Computed values

Zr8C3N5 (Cm), O substituting for N (site 2 of 5), 20% O by vdW-DF2 => electronic density of states near the Fermi level (within about 0.4 eV) 0.280 states/eV per atom
Au2CuSn3 (P-3m1) by DFT-PBEsol => electronic density of states near the Fermi level (within about 0.4 eV) 0.363 states/eV per atom
orthorhombic dinickel silicide by DFT-PBEsol => electronic density of states near the Fermi level (within about 0.4 eV) 0.414 states/eV per atom
Ge2BiGaTe5 (No. 156), substitutional Br impurity at the Te site (site 4 of 5), 5% Br doping by DFT-r2SCAN => electronic density of states near the Fermi level (within about 0.4 eV) 0.320 states/eV per atom
TiNbSi4 (No. 11) by r²SCAN+rVV10 => electronic density of states near the Fermi level (within about 0.4 eV) 0.362 states/eV per atom
C14 TiMn2 by DFT-PBE => electronic density of states near the Fermi level (within about 0.4 eV) 1.346 states/eV per atom
LaPd5 (No. 191), neutral Pd vacancy (6-fold site), periodic cell with 36 atoms by DFT-PBE => electronic density of states near the Fermi level (within about 0.4 eV) 0.731 states/eV per atom
TaWCN (No. 25), neutral N-on-C antisite, periodic cell with 32 atoms by DFT-r2SCAN => electronic density of states near the Fermi level (within about 0.4 eV) 0.074 states/eV per atom
face-centered cubic gold by DFT-PBE => electronic density of states near the Fermi level (within about 0.4 eV) 0.316 states/eV per atom
Ti2InN (P63/mmc) by DFT-PBEsol => electronic density of states near the Fermi level (within about 0.4 eV) 0.519 states/eV per atom
ordered Hf0.5Ti0.5Si (No. 26), substitutional Zr impurity at the Ti site, 12.5% Zr doping by DFT-PBE => electronic density of states near the Fermi level (within about 0.4 eV) 0.361 states/eV per atom
HfTaC2 (R-3m), Cl substituting for C, 25% Cl by DFT-PBE => electronic density of states near the Fermi level (within about 0.4 eV) 0.449 states/eV per atom
MoP (P-6m2), under -0.8% of biaxial strain in the (0001) plane by DFT-PBEsol => electronic density of states near the Fermi level (within about 0.4 eV) 0.395 states/eV per atom
A15 Ti3Ir (Pm-3n), Ni substituting for Ir, 1 in 8 by DFT-PBE => electronic density of states near the Fermi level (within about 0.4 eV) 1.328 states/eV per atom
Hf2MoWO10 (Cm), Zr substituting for Hf (site 2 of 2), 1 in 4 by DFT-r2SCAN (remark: doubtful: the average over energy may be far from the value at the Fermi level itself, and can even change the other way) => electronic density of states near the Fermi level (within about 0.4 eV) 0.006 states/eV per atom
hexagonal Ni3Sn, substitutional As impurity at the Sn site, 1 in every 6 substituted by DFT-PBEsol => electronic density of states near the Fermi level (within about 0.4 eV) 0.773 states/eV per atom
ordered TaAs0.5P0.5 (No. 44), neutral P vacancy, periodic cell with 36 atoms by DFT-PBE => electronic density of states near the Fermi level (within about 0.4 eV) 0.298 states/eV per atom
Co5Pt4Pd (No. 123), substitutional Au impurity at the Pt site (site 1 of 2), 12.5% Au doping by DFT-PBEsol => electronic density of states near the Fermi level (within about 0.4 eV) 1.211 states/eV per atom, degree of spin polarisation around E_F -63.19 %, net spin magnetic moment per cell 21.66 μB, maximum spin magnetic moment on a single atom 1.852 μB
Co3S4 (tricobalt tetrasulfide) (No. 141), neutral N in an interstitial position, periodic cell with 28 atoms by DFT-r2SCAN => electronic density of states near the Fermi level (within about 0.4 eV) 0.575 states/eV per atom
Ag9In2Sn (No. 10), substitutional Mg impurity at the Ag site (site 4 of 4), 1 in every 18 substituted by DFT-PBE => electronic density of states near the Fermi level (within about 0.4 eV) 0.287 states/eV per atom
MnFe5 (No. 164), substitutional Cr impurity at the Fe site (next to 6 Fe and 2 Mn), 20% Cr doping by r²SCAN+rVV10 (remark: doubtful) => electronic density of states near the Fermi level (within about 0.4 eV) 0.604 states/eV per atom, degree of spin polarisation around E_F -19.18 %, net spin magnetic moment per cell 9.774 μB, maximum spin magnetic moment on a single atom 3.150 μB
TiIrO4 (No. 65), neutral Ir vacancy, periodic cell with 24 atoms by DFT-PBEsol => electronic density of states near the Fermi level (within about 0.4 eV) 0.514 states/eV per atom
Ga4B2P5Sb (No. 156), substitutional Hg impurity at the Ga site (site 2 of 4), 1 in every 16 substituted by DFT-r2SCAN => electronic density of states near the Fermi level (within about 0.4 eV) 0.079 states/eV per atom
TaN (tantalum mononitride) (No. 164), substitutional F impurity at the N site, (0001)-oriented, in-plane biaxial strain of -1.5%, 1 of 18 sites doped by DFT-r2SCAN => electronic density of states near the Fermi level (within about 0.4 eV) 0.266 states/eV per atom
L21 Ni2MnSb, substitutional Li impurity at the Ni site, 25% Li doping by r²SCAN+rVV10 => electronic density of states near the Fermi level (within about 0.4 eV) 0.338 states/eV per atom, degree of spin polarisation around E_F 0.31 %, net spin magnetic moment per cell 8.794 μB, maximum spin magnetic moment on a single atom 3.979 μB
Mn3Fe5 (No. 229), neutral Fe vacancy (next to 2 Fe and 6 Mn), periodic cell with 32 atoms by DFT-PBEsol => electronic density of states near the Fermi level (within about 0.4 eV) 1.374 states/eV per atom, degree of spin polarisation around E_F 50.31 %, net spin magnetic moment per cell 51.6 μB, maximum spin magnetic moment on a single atom 2.189 μB
IrNiGe2 (1 0 0) (No. 31), film 3.6 angstroms in thickness by DFT-PBE => electronic density of states near the Fermi level (within about 0.4 eV) 0.707 states/eV per atom
Ba3Sr3GaBiO2 (No. 115), neutral Ba vacancy (14-fold site), periodic cell with 30 atoms by BLYP => electronic density of states near the Fermi level (within about 0.4 eV) 0.305 states/eV per atom
Ag2F (disilver fluoride) (No. 164), substitutional O impurity at the F site, 1 in every 9 substituted by DFT (LDA) => electronic density of states near the Fermi level (within about 0.4 eV) 0.117 states/eV per atom
CrMo3C2N2 (No. 187) by DFT-PBEsol => electronic density of states near the Fermi level (within about 0.4 eV) 0.391 states/eV per atom
Pd12InPb3 (Im-3m) by DFT-r2SCAN (remark: doubtful) => electronic density of states near the Fermi level (within about 0.4 eV) 0.379 states/eV per atom
Al3N2As (No. 8), substitutional Te impurity at the As site, 1 in every 5 substituted by DFT-PBE => electronic density of states near the Fermi level (within about 0.4 eV) 0.120 states/eV per atom